When rhombohedral Al2CO (R-3m) (+2% equibiaxial strain in (11-20)) is calculated with MACE-MPA-0 (machine-learned potential), the lowest optical phonon at the zone centre (negative if imaginary) is 117.2 cm⁻¹.
When CaCoAlSi2 (I-4m2) is calculated with MACE-MPA-0 (machine-learned potential), the lowest optical phonon at the zone centre (negative if imaginary) is 125.2 cm⁻¹.
We ran DFT (PBEsol) on orthorhombic V2NbHfC4 (Pmm2) and found that its lowest optical phonon at the zone centre (negative if imaginary) is 128.4 cm⁻¹.
When B2NP (P-4m2) is calculated with DFT (PBEsol), the lowest optical phonon at the zone centre (negative if imaginary) is 399.4 cm⁻¹, the mean lattice thermal conductivity at 300 K is 124.9 W/(m K), the lattice thermal conductivity across the c axis at 300 K is 124.7 W/(m K), the lattice thermal conductivity along the c axis at 300 K is 125.3 W/(m K) and the mean lattice thermal conductivity at 300 K with a single isotope of each element is 132.6 W/(m K).
We ran DFT (PBEsol) on orthorhombic SnPdPtMg (Pmmm) and found that its lowest optical phonon at the zone centre (negative if imaginary) is 77.93 cm⁻¹.
We ran DFT (PBEsol) on rock-salt ZnO (Fm-3m) (+0.5% uniaxial strain along [001]) and found that its lowest optical phonon at the zone centre (negative if imaginary) is 217.5 cm⁻¹.
We ran PET-MAD-S 1.6 (machine-learned potential) on tetragonal InZnZrHf (I4/mmm) and found that its lowest optical phonon at the zone centre (negative if imaginary) is 89.17 cm⁻¹.
We ran DFT (PBEsol) on rhombohedral Ga5P2As2Sb (R3m) (-0.5% equibiaxial strain in (10-10)) and found that its lowest optical phonon at the zone centre (negative if imaginary) is 37.45 cm⁻¹.
When In3AlPAs3 (R3m) (-1.5% uniaxial strain along [1-100]) is calculated with DFT (PBEsol), the lowest optical phonon at the zone centre (negative if imaginary) is 35.36 cm⁻¹.
We ran DFT (r2SCAN) on monoclinic CuMgSe2 (Cm) and found that its lowest optical phonon at the zone centre (negative if imaginary) is 49.26 cm⁻¹.
We ran AM05 on hexagonal MoZnN2 (P6_3/mmc) and found that its lowest optical phonon at the zone centre (negative if imaginary) is 68.02 cm⁻¹.
When monoclinic BaSbO3 (C2/m) is calculated with DFT (PBEsol), the lowest optical phonon at the zone centre (negative if imaginary) is 34.21 cm⁻¹.
When rhombohedral MgTe (R-3m) (uniaxial ε_[11-20] = +2%, ε_⊥ = 0) is calculated with HSE06+D3, the lowest optical phonon at the zone centre (negative if imaginary) is 60.25 cm⁻¹.
We ran Stillinger-Weber (force field) on trigonal Zn5CdS3Se3 (P3m1) and found that its lowest optical phonon at the zone centre (negative if imaginary) is 42.76 cm⁻¹.
When monoclinic Ir3Ru2NiSc6 (C2/m) is calculated with DFT (r2SCAN), the lowest optical phonon at the zone centre (negative if imaginary) is 102.7 cm⁻¹.
We ran PET-OMAD-S+D3(BJ) (machine-learned potential) on triclinic AlGaCu2SeS3 (P1) and found that its lowest optical phonon at the zone centre (negative if imaginary) is 62.48 cm⁻¹.
When NiIn (P6/mmm) (on the lattice of CuIn) is calculated with DFT (r2SCAN), the lowest optical phonon at the zone centre (negative if imaginary) is 78.00 cm⁻¹.
We ran DFT-LDA on cubic ZrC (+1.5% equibiaxial strain in (110)) and found that its lowest optical phonon at the zone centre (negative if imaginary) is 414.7 cm⁻¹.
We ran DFT (PBEsol) on HfNbRuN3 (P312) and found that its lowest optical phonon at the zone centre (negative if imaginary) is -69.16 cm⁻¹.
We ran DFT (r2SCAN) on hexagonal ZnHgSe2 (P6_3mc) and found that its lowest optical phonon at the zone centre (negative if imaginary) is 21.47 cm⁻¹, its mean lattice thermal conductivity at 300 K is 1.482 W/(m K), its lattice thermal conductivity across the c axis at 300 K is 1.721 W/(m K) and its mean lattice thermal conductivity at 300 K with a single isotope of each element is 1.498 W/(m K).
In experiments on unstrained Sc2Si2O7 (thortveitite, C2/m), the refractive index is 1.809 (single crystal, at 589 nm, greatest principal value). We ran DFT (PBEsol) on monoclinic Sc2Si2O7 (P2_1/c) (in the Y2Si2O7 lattice) and found that its lowest optical phonon at the zone centre (negative if imaginary) is 71.34 cm⁻¹, its mean electronic relative permittivity is 3.583 and its long-wavelength refractive index (mean over directions) is 1.893.
When NaGaSiO4 (I-4) is calculated with PET-OMAD-S (machine-learned potential), the lowest optical phonon at the zone centre (negative if imaginary) is 123.5 cm⁻¹.
When monoclinic InSbS3 (C2/m) is calculated with HSE06+D3(BJ), the lowest optical phonon at the zone centre (negative if imaginary) is -27.57 cm⁻¹.
When W2RuN (P-6m2) is calculated with hybrid DFT (HSE06), the lowest optical phonon at the zone centre (negative if imaginary) is 103.4 cm⁻¹.
We ran HSE12s on fct PtFe (uniaxial ε_[100] = +3%, ε_⊥ = 0) and found that its lowest optical phonon at the zone centre (negative if imaginary) is 149.7 cm⁻¹.
When orthorhombic NiCaC2 (Amm2) is calculated with DFT (PBEsol), the lowest optical phonon at the zone centre (negative if imaginary) is 213.7 cm⁻¹.
We ran DFT (r2SCAN) on monoclinic Hg3Mg3Se2S4 (Cm) (in the Cd3Hg3Se2S4 lattice) and found that its lowest optical phonon at the zone centre (negative if imaginary) is 26.15 cm⁻¹.
When K2LiScI2Br4 (I4/m) (+1.5% biaxial strain in the (110) plane) is calculated with DFT (PBEsol), the lowest optical phonon at the zone centre (negative if imaginary) is 12.81 cm⁻¹, the mean electronic relative permittivity is 3.832 and the long-wavelength refractive index (mean over directions) is 1.958.
We ran SG4 on beta-PtO2 (Pnnm) (-3% uniaxial strain along [001]) and found that its lowest optical phonon at the zone centre (negative if imaginary) is 178.7 cm⁻¹.
We ran SevenNet-0 (machine-learned potential) on trigonal In4NPAs2 (P3m1) and found that its lowest optical phonon at the zone centre (negative if imaginary) is 20.70 cm⁻¹.
We ran DFT-LDA on cubic Pt3Ta (Pm-3m) and found that its lowest optical phonon at the zone centre (negative if imaginary) is 106.4 cm⁻¹.
We ran PET-MAD-S 1.6 (machine-learned potential) on hexagonal Zn2AuAgZr2 (P-6m2) (under 5 GPa) and found that its lowest optical phonon at the zone centre (negative if imaginary) is 79.03 cm⁻¹.